NaSn(HPO4)F [Pnma] / r2SCAN+rVV10 and r2SCAN / strongest infrared line wavenumber: 1030 cm⁻¹ / integrated molar absorption coefficient of the strongest IR band: 1299 km/mol / IR intensity summed over all modes: 6473 km/mol / highest infrared-active longitudinal optical mode frequency: 3444 cm⁻¹
V2Mg2BaO8 [R-3] / r²SCAN / strongest infrared line wavenumber: 756 cm⁻¹ / integrated molar absorption coefficient of the strongest IR band: 4410 km/mol / IR intensity summed over all modes: 9202 km/mol / highest infrared-active longitudinal optical mode frequency: 966 cm⁻¹
rhombohedral PbCsF3 / r²SCAN / strongest infrared line wavenumber: 159 cm⁻¹ / integrated molar absorption coefficient of the strongest IR band: 659 km/mol / IR intensity summed over all modes: 1618 km/mol / highest infrared-active longitudinal optical mode frequency: 349 cm⁻¹
CeSF [P4/nmm] / r2SCAN+U and PBEsol+U / strongest infrared line wavenumber: 181 cm⁻¹ / integrated molar absorption coefficient of the strongest IR band: 1050 km/mol / IR intensity summed over all modes: 1540 km/mol / highest infrared-active longitudinal optical mode frequency: 394 cm⁻¹
K3GeO3NH2 [P-1] / r²SCAN / strongest infrared line wavenumber: 724 cm⁻¹ / integrated molar absorption coefficient of the strongest IR band: 476 km/mol / IR intensity summed over all modes: 3501 km/mol / highest infrared-active longitudinal optical mode frequency: 3365 cm⁻¹
CaCu2SiS4 [I-42m] / r²SCAN / strongest infrared line wavenumber: 515 cm⁻¹ / integrated molar absorption coefficient of the strongest IR band: 1009 km/mol / IR intensity summed over all modes: 2721 km/mol / highest infrared-active longitudinal optical mode frequency: 550 cm⁻¹
InAg3F8 [P1] / PBEsol+U / strongest infrared line wavenumber: 387 cm⁻¹ / integrated molar absorption coefficient of the strongest IR band: 307 km/mol / IR intensity summed over all modes: 2235 km/mol / highest infrared-active longitudinal optical mode frequency: 495 cm⁻¹
Pr(SO4)Cl [P21/c] / r²SCAN / strongest infrared line wavenumber: 1150 cm⁻¹ / integrated molar absorption coefficient of the strongest IR band: 889 km/mol / IR intensity summed over all modes: 4781 km/mol / highest infrared-active longitudinal optical mode frequency: 1287 cm⁻¹